Computed values

Q: What does transition-state theory on optB88-vdW//r2SCAN+rVV10 give for the reaction [C6H6N]* + Ru(EtCp)2 → EtCp* + [C6H6N]Ru(EtCp) (Ru(EtCp)2 = bis(ethylcyclopentadienyl)ruthenium) at a full inhibitor layer of aniline (bound by aniline → C6H6N* + ½ H2; 5.4 per nm²) on Cu (111), bare (1.48 nm² cell, gas at 10 Pa) (remark: not checked against measurements; a surface atom is drawn up, over an unknown barrier; from a constrained structure, not a true saddle; with estimated vibrations)?
A: The Arrhenius activation energy of the reaction from the adsorbed state (250 °C) is 2.68 eV, the log10 of the rate constant of the reaction from the adsorbed state in s⁻¹ (250 °C) is -11.9 and the log10 of the reaction probability per collision (250 °C) is -25.2.

Q: What does optB88-vdW//r2SCAN+rVV10 give for the reaction BuCHCH2 → C6H11* + H* (by C-H scission; BuCHCH2 = 1-hexene) on Ru (0001), bare (1.01 nm² cell) (remark: not checked against measurements)?
A: The reaction energy (from the separated reactants to the adsorbed products) is -1.92 eV.

Q: What does rev-vdW-DF2//r2SCAN+rVV10 give for the reaction SiH2* → SiH* + H* (decomposition of an adsorbed fragment; the group's H moves to a surface Si atom that is bonded to its site) bridging neighbouring atoms of two dimers in one row (Si and Si) on otherwise clean Si(001)-2×1, with one P atom just under the site (2.36 nm² cell) (remark: not checked against measurements)?
A: The reaction energy is 0.10 eV and the reaction energy (to the product, at the best site found) is -0.30 eV.

Q: What does r2SCAN+rVV10//rev-vdW-DF2 give for CH2CNHCH2* on Ni(111) (remark: the same calculation in rev-vdW-DF2 missed its lab check)?
A: The formation energy (against CH4(g), NH3(g) and H2(g)) is 3.54 eV.

Task: estimate the PBEsol result for the band of the bend of OH bonded to Si (mixed with the Si-O stretch of OH bonded to Si; motion of the slab's own bonds; one mode per cell) at the reacting site after the step O-H* + (O)2HfCl2* → (O)3HfCl* + HCl (earlier: HfCl4 binds at O-H and loses Cl as HCl, then the grafted group loses Cl as HCl to another O-H) on amorphous SiO2 with 4.1 OH/nm² (1.5 nm² cell) (remark: such values missed their lab check in r2SCAN+rVV10; one small patch, and a learned potential made the glass; the product may have lower forms; less sure, as it couples to atoms that were held).
Answer: harmonic wavenumber 819 cm-1

Q: What does r2SCAN+rVV10 give for free-standing GeO2 in the rutile structure (P42/mnm, (001) slab, thickness = 9 cation layers) (bare) (remark: not checked against measurements; the k-mesh can miss a band edge)?
A: The ionisation energy (mean of both faces) is 7.20 eV, the electron affinity (mean of both faces) is 5.84 eV and the calculated band gap (counting any surface states) is 1.4 eV.

Task: estimate the scalar-relativistic PBE0 result for the isolated neutral Ga–Ir diatomic system (lowest electronic state found, relative to the separate atoms) (remark: not checked against measurements).
Answer: interaction energy (0.35 Å apart) 8259.7 eV, interaction energy (0.4 Å apart) 5619.8 eV, interaction energy (0.45 Å apart) 3956.4 eV, interaction energy (0.5 Å apart) 2842.1 eV, interaction energy (0.6 Å apart) 1488.0 eV and interaction energy (0.7 Å apart) 814.3 eV

Task: estimate the detailed balance with unit sticking on r2SCAN+rVV10//rev-vdW-DF2 result for Al(N(CH3)2)2(N,N'-dimethylacetamidinate) adsorbed on NiAl(110) with mixed Al–Ni termination (Me-amd: N,N'-dimethylacetamidinate) (remark: the same calculation in rev-vdW-DF2 missed its lab check on binding energies).
Answer: log10 of the desorption rate constant in s⁻¹ (200 °C) -2.4, log10 of the desorption rate constant in s⁻¹ (300 °C) 2.1 and log10 of the desorption rate constant in s⁻¹ (400 °C) 5.2

Task: estimate the HSE06 result for the Ge_{Si}-N_{i} complex in diamond cubic silicon (charge 0, spin 1/2, about Cs symmetry, nucleus: Si with 1 N at 1.77 Å and 4 Si at 2.33 to 2.66 Å, 2.66 Å from the atom with the most spin) (remark: rough, as it's sensitive to the k-mesh; the isotropic part lacks core polarization).
Answer: isotropic ²⁹Si hyperfine coupling a -18.2 MHz and axial ²⁹Si hyperfine coupling b (A∥ = a + 2b) -1.72 MHz

Q: What does LDA give for O-deficient Si-doped monoclinic Hf0.5Zr0.5O2 (P21/c), 3.12% of cations replaced by Si and 1.56% of O sites vacant without charge compensation (stress-free, one quasi-random Zr16Hf15SiO63 cell) (remark: not checked against measurements; the gap is narrow, which makes responses unsure)?
A: The mean static permittivity (at fixed strain) is 19.2, the mean optical permittivity is 5.51, the lowest principal static permittivity (at fixed strain) is 15.6, the middle principal static permittivity (at fixed strain) is 19.5 and the highest principal static permittivity (at fixed strain) is 22.5.

Q: What does a collision-limit estimate on ωB97M-V//PBE0-D3(BJ) give for the gas-phase reaction Zr(nPr)4 → Zr(nPr)3 + nPr (remark: not checked against measurements)?
A: The log10 of an upper bound on the high-pressure rate constant in s⁻¹ (200 °C) is -12.7, the log10 of an upper bound on the high-pressure rate constant in s⁻¹ (300 °C) is -6.9 and the log10 of an upper bound on the high-pressure rate constant in s⁻¹ (400 °C) is -2.9.

Q: What does r2SCAN with HSE06 band edges give for Au on Ti's site in anatase TiO2 (I41/amd) (remark: spin-orbit coupling matters here, and is left out; less sure for a partly filled d or f shell; a charge may not be stable; the host's gap is unsure)?
A: The transition level above valence band (+1/0) is 2.05 eV, the transition level below conduction band (+1/0) is 1.58 eV, the transition level above valence band (0/-1) is 2.06 eV and the transition level below conduction band (0/-1) is 1.57 eV.

Task: estimate the r2SCAN on HSE06 geometries result for Fe_{Si} in beta-silicon nitride (charge -2, spin 2, about Cs symmetry, nucleus: N with 2 Si at 1.64 to 1.65 Å and 1 Fe at 1.95 Å, 1.95 Å from the atom with the most spin, mean of 2 alike) (remark: in a test radical the isotropic part was over 25% off the all-electron value).
Answer: isotropic ¹⁴N hyperfine coupling a 2.41 MHz and axial ¹⁴N hyperfine coupling b (A∥ = a + 2b) -0.61 MHz

Task: estimate the r2SCAN-D4//ωB97X-D3(BJ) result for the gas-phase dissociative electron attachment e⁻ + AcOMe → CH3C(O)OCH2⁻ + H (parent molecule: methyl acetate) (remark: not checked against measurements).
Answer: thermochemical threshold energy at 0 K 3.59 eV

Task: estimate the r2SCAN+rVV10 result for one Sb atom on free-standing monolayer 1H-WSe2 with one Se vacancy in the upper face (remark: this method missed its lab check).
Answer: binding energy (at its deepest site, against the free atom, positive if bound) 3.30 eV, energy relative to the free atom (at the transition state for passing through) 3.01 eV, energy relative to bulk Sb (at its deepest site) -0.51 eV, energy relative to bulk Sb (at the transition state for passing through) 5.80 eV, energy relative to an adatom on the pristine sheet (at its deepest site) -3.05 eV and energy relative to an adatom on the pristine sheet (at the transition state for passing through) 3.26 eV

Q: What does HSE06 give for the C_{O}-V_{O} complex in α-alumina (charge -1, spin 1/2, about C1 symmetry, nucleus: Al with 4 O at 1.82 to 2.04 Å and 1 C at 1.88 Å, 3.63 Å from the atom with the most spin) (remark: the isotropic part lacks core polarization)?
A: The isotropic ²⁷Al hyperfine coupling a is -24.7 MHz and the axial ²⁷Al hyperfine coupling b (A∥ = a + 2b) is 4.04 MHz.

Task: estimate the r2SCAN result for a single H2O inserted into amorphous In-Ga-Zn oxide (3:1:2 cation ratio) as an intact molecule or an OH pair (at a site beside a void where it rests at charge 0 as two hydroxyls, with O bonded to Zn at 2.06 Å, In at 2.14 Å, and O bonded to Ga at 1.96 Å, In at 2.34 Å) (remark: a learned potential made the glass; not checked against measurements, and a related check on crystals missed; one site in one model).
Answer: energy as two hydroxyls less that as the whole molecule -0.15 eV

Task: estimate the ωB97M-V//ωB97X-D3(BJ) result for the gas-phase dissociative electron attachment e⁻ + Ge(SMe)4 → Ge(SMe)3 + SMe⁻ (remark: not checked against measurements).
Answer: thermochemical threshold energy at 0 K 1.30 eV

Task: estimate the r2SCAN result for a Zn atom (bonded to 4 O at 1.91 to 2.02 Å) in amorphous 2:2:1 indium-gallium-zinc oxide (defect-free, quenched sample 3) (remark: such values missed their lab check; a learned potential made the glass).
Answer: quadrupole coupling C_Q of ⁶⁷Zn 21.8 MHz and field-gradient asymmetry η 0.83

Q: What does r2SCAN+rVV10 give for the reaction Si-Si + H2O → Si-OH + H-Si of one molecule with one Si-Si bond in a-Si:H (10% H, H12Si108 cell) (at one 2.43 Å bond picked for a low transition state and for a low product, with the attacked Si bonded to 4 Si, and the leaving Si to 4 Si at angles of 62°, 91° and 119° to the bond, at the transition state) (remark: a learned potential made the glass; the highest of 2 saddles)?
A: The Bader charge of the attacked Si is 0.24 e, the Bader charge of the leaving Si is -0.28 e, the Bader charge of the molecule's O is -1.42 e and the Bader charge of the transferred H is 0.61 e.

Q: What does a collision-limit estimate on CCSD(T)//PBE0-D3(BJ) give for the gas-phase reaction Ba(tfac)2 → Ba(tfac) + tfac (tfac: trifluoroacetylacetonato) (remark: not checked against measurements)?
A: The log10 of an upper bound on the high-pressure rate constant in s⁻¹ (200 °C) is -34.6, the log10 of an upper bound on the high-pressure rate constant in s⁻¹ (300 °C) is -25.0 and the log10 of an upper bound on the high-pressure rate constant in s⁻¹ (400 °C) is -18.2.

Q: What does PBEsol give for TiO2 in the rutile structure with La on 2 of the Ti sites and 1 O site left vacant in 8 formula units (lowest arrangement found, (001) film at +2% biaxial strain, space group P1, the ideal rutile cell's axes a ≤ b) (remark: not checked against measurements; the rutile cell is partly reconstructed; undoped rutile TiO2 comes out much too soft; includes local shifts around the defects)?
A: The mean polar displacement of Ti along a is 0.040 Å, the mean polar displacement of Ti along b is 0.045 Å and the mean polar displacement of Ti along c is 0.013 Å.

Task: estimate the HSE06 on r2SCAN geometries result for an In atom (neighbours O at 2.03, 2.09, 2.17, 2.18 and 2.21 Å; nearest metal In at 3.12 Å; 2.29 Å from the defect) at an O vacancy (charge +1; the missing O was bonded to 3 In; nearest metals In at 2.1 Å, In at 2.3 Å, In at 2.4 Å, Ga at 3.6 Å and Zn at 3.7 Å) in low-density a-InGaZnO4 (ρ = 5.53 g/cm³) (remark: not checked against measurements; a learned potential made the glass; this method's Ga and In couplings were 30 to 70% too small in two measured radicals; the isotropic part lacks core polarization; this form is never the stable one in HSE06).
Answer: isotropic ¹¹⁵In hyperfine coupling 145 MHz, principal ¹¹⁵In hyperfine value (smallest in size) 141 MHz, principal ¹¹⁵In hyperfine value (middle in size) 142 MHz and principal ¹¹⁵In hyperfine value (largest in size) 151 MHz

Q: What does r2SCAN+rVV10 give for tetragonal (P42/nmc) Hf0.5Zr0.5O2 with Cd on 9.38% of the cation sites and compensating vacancies on 4.69% of the O sites (stress-free, one quasi-random Zr15Hf14Cd3O61 cell) (remark: the tetragonal cell is distorted, and is tetragonal only on average)?
A: The density is 8.049 g/cm³.

Q: What does r2SCAN give for slip by 1/2[1-10] on (111) in NiSi2 (Fm-3m) (between atomic planes 1.55 Å apart)?
A: The slip vector length is 3.809 Å.

Q: What does ωB97X-D3(BJ) give for the transition state of the gas-phase silylation WH2Cp2 + SiH4 → WH(SiH3)Cp2 + H2 (singlet path)?
A: The W-H distance (breaking bond) is 1.84 Å, the W-H Mayer bond order (breaking bond) is 0.45, the H-Si distance (breaking bond) is 1.75 Å, the H-Si Mayer bond order (breaking bond) is 0.55, the W-Si distance (forming bond) is 2.65 Å and the W-Si Mayer bond order (forming bond) is 0.72.

Q: What does binary-encounter-Bethe (BEB) theory on Hartree-Fock orbitals with an ωB97M-V threshold give for gaseous In(allyl)Me (name: (allyl)(methyl)indium) (remark: not checked against measurements)?
A: The total electron-impact ionization cross section at 8 eV is 0.268 Å², the total electron-impact ionization cross section at 10 eV is 0.995 Å², the total electron-impact ionization cross section at 12 eV is 1.87 Å², the total electron-impact ionization cross section at 15 eV is 3.40 Å², the total electron-impact ionization cross section at 20 eV is 6.59 Å² and the total electron-impact ionization cross section at 30 eV is 10.9 Å².

Task: estimate the rev-vdW-DF2 result for SiCl(CH3)3* on W(110).
Answer: zero-point energy change on adsorption 0 eV, net Bader charge on the adsorbate -0.04 e, work function change on adsorption (one adsorbate per 1.14 nm²) -1.15 eV and highest harmonic wavenumber of the adsorbate 3032 cm-1

Task: estimate the binary-encounter-Bethe (BEB) theory on Hartree-Fock orbitals with an ωB97M-V threshold result for gaseous SeO(OH)2 (name: dihydroxooxoselenium) (remark: not checked against measurements).
Answer: peak total electron-impact ionization cross section 7.71 Å² and electron energy at the peak of the ionization cross section 94 eV

Q: What does scalar-relativistic Hartree-Fock give for the isolated neutral Sc–Ru diatomic system (lowest electronic state found, head-on collision, by centre-of-mass energy) (remark: not checked against measurements)?
A: The distance of closest approach (at 3 eV) is 1.780 Å, the distance of closest approach (at 10 eV) is 1.480 Å, the distance of closest approach (at 30 eV) is 1.260 Å, the distance of closest approach (at 100 eV) is 1.015 Å, the distance of closest approach (at 300 eV) is 0.803 Å and the distance of closest approach (at 1000 eV) is 0.584 Å.

Q: What does r2SCAN ΔSCF give for Ag_{i} in monoclinic hafnium oxide (P21/c) (charge +1, atom: Ag with 6 O at 2.13 to 2.64 Å and 3 Hf at 2.57 to 2.84 Å, part of the defect) (remark: such values missed their lab check, which had only other elements)?
A: The core-level Ag 3d binding-energy shift (relative to Ag on Hf's site at charge -3) is 3.55 eV, the initial-state part of the Ag 3d shift (relative to Ag on Hf's site at charge -3) is 4.16 eV and the final-state (screening) part of the Ag 3d shift (relative to Ag on Hf's site at charge -3) is -0.61 eV.

Q: What does LDA give for cerium-doped ZrO2 in the polar Pca2_1 phase, Ce on 12.5% of cation sites ((001) film at -2% biaxial strain, one quasi-random Zr28Ce4O64 cell) (remark: not checked against measurements)?
A: The mean static permittivity (at fixed strain) is 27.0, the static permittivity normal to the film (at fixed strain) is 32.3, the mean optical permittivity is 5.81, the static permittivity along the long axis a (at fixed strain) is 22.0, the static permittivity along b (at fixed strain) is 26.8 and the static permittivity along the polar axis c (at fixed strain) is 32.3.